First-principles data

[DFT (r2SCAN)] Ca2ScF7 (space group P21/c): nearest neighbours (Sc–F) = 2.02 Å, nearest neighbours (Ca–F) = 2.33 Å
[DFT (r2SCAN)] Zr2CoCuSn2 (space group P3m1): nearest neighbours (Co–Sn) = 2.61 Å, nearest neighbours (Cu–Sn) = 2.61 Å, nearest neighbours (Zr–Co) = 2.68 Å, nearest neighbours (Zr–Cu) = 2.75 Å
[r2SCAN+rVV10] RbK2As (space group Fm-3m): nearest neighbours (K–As) = 3.49 Å, nearest neighbours (Rb–K) = 3.49 Å
[DFT (r2SCAN)] VMoCo6 (space group P4/mmm): nearest neighbours (Co–Co) = 2.47 Å, nearest neighbours (V–Co) = 2.48 Å, nearest neighbours (Mo–Co) = 2.50 Å
[r2SCAN+U] perovskite CdVO3 (space group Pnma): nearest neighbours (V–O) = 1.85 Å, nearest neighbours (Cd–O) = 2.22 Å
[DFT (r2SCAN)] Ti8Co2Bi (space group C2/m): nearest neighbours (Ti–Co) = 2.37 Å, nearest neighbours (Ti–Bi) = 2.90 Å
[r2SCAN+rVV10] UHSBr (space group R3m): nearest neighbours (U–H) = 2.21 Å, nearest neighbours (U–S) = 2.71 Å, nearest neighbours (H–Br) = 2.88 Å
[DFT (r2SCAN)] Sc2MgRh3 (space group P-3m1): nearest neighbours (Sc–Rh) = 2.70 Å, nearest neighbours (Mg–Rh) = 2.73 Å
[DFT (r2SCAN)] RuRh5B4 (space group C2/m): nearest neighbours (Rh–B) = 2.06 Å, nearest neighbours (Ru–B) = 2.19 Å
[DFT (r2SCAN)] WMnRuGa (space group F-43m): nearest neighbours (Mn–Ga) = 2.59 Å, nearest neighbours (W–Mn) = 2.59 Å, nearest neighbours (W–Ru) = 2.59 Å
[DFT (r2SCAN)] Sr2Au2Ga (space group C2/m): nearest neighbours (Au–Ga) = 2.60 Å, nearest neighbours (Sr–Au) = 3.23 Å
[r2SCAN+U] GdMnO3 (space group Pnma): nearest neighbours (Mn–O) = 1.92 Å, nearest neighbours (Gd–O) = 2.29 Å
[DFT (r2SCAN)] ordered BaIn2Ga1.5Al0.5 (space group P-4m2): nearest neighbours (In–Ga) = 2.72 Å, nearest neighbours (In–Al) = 2.82 Å, nearest neighbours (Ba–Ga) = 3.64 Å
[DFT (r2SCAN)] Rh3Ge2 (space group P-3m1): nearest neighbours (Rh–Ge) = 2.43 Å
[DFT (r2SCAN)] TaMn2Pt (space group P4/mmm): nearest neighbours (Mn–Pt) = 2.70 Å, nearest neighbours (Ta–Mn) = 2.70 Å
[r2SCAN+rVV10] ordered USe1.5S0.5 (space group C2/m): nearest neighbours (U–S) = 2.73 Å, nearest neighbours (U–Se) = 2.85 Å
[DFT (r2SCAN)] KNi2In9 (space group P6/mmm): nearest neighbours (Ni–In) = 2.52 Å, nearest neighbours (K–In) = 3.84 Å
[r2SCAN+rVV10] RbPuTe4 (space group P4/nbm): nearest neighbours (Te–Te) = 2.79 Å, nearest neighbours (Pu–Te) = 3.25 Å, nearest neighbours (Rb–Te) = 3.75 Å
[DFT (r2SCAN)] AuTi3N2 (space group P63/mmc): nearest neighbours (Ti–N) = 2.05 Å, nearest neighbours (Au–Ti) = 2.84 Å
[r2SCAN+rVV10] ordered Sr0.5Ca0.5SnBr4 (space group P2/m): nearest neighbours (Ca–Br) = 2.88 Å, nearest neighbours (Sn–Br) = 2.97 Å, nearest neighbours (Sr–Br) = 3.03 Å
[r2SCAN+rVV10] C6H9NO7S (space group P-1): nearest neighbours (H–O) = 0.99 Å, nearest neighbours (C–H) = 1.08 Å, nearest neighbours (O–N) = 1.22 Å, nearest neighbours (C–C) = 1.38 Å, nearest neighbours (O–S) = 1.46 Å
[DFT (r2SCAN)] Sc3MgRu4 (space group R-3m): nearest neighbours (Sc–Ru) = 2.69 Å, nearest neighbours (Mg–Ru) = 2.74 Å
[DFT (r2SCAN)] Mg4AgAu15 (space group P4/mmm): nearest neighbours (Mg–Au) = 2.87 Å, nearest neighbours (Au–Au) = 2.89 Å, nearest neighbours (Ag–Au) = 2.90 Å
[DFT (r2SCAN)] ZrTi5Ru6 (space group Immm): nearest neighbours (Ti–Ru) = 2.61 Å, nearest neighbours (Zr–Ru) = 2.71 Å